Calculated properties

YNaSn₂S₄ (P2/m, no. 10) by PBEsol => heat of formation -1.11 eV per atom
Mg₃Hg₅S₈ (R3m, no. 160) by MACE-MPA-0 (machine-learned potential) => heat of formation -0.61 eV per atom
Mg₄NiSTe₄ (I4̄, no. 82) by LAK (remark: doubtful: it includes the strain energy of another functional's geometry) => heat of formation -0.86 eV per atom
K₂Al₂O₂TeS (Pmm2, no. 25) by r²SCAN+rVV10 (remark: doubtful: it includes the strain energy of another functional's geometry) => heat of formation -1.67 eV per atom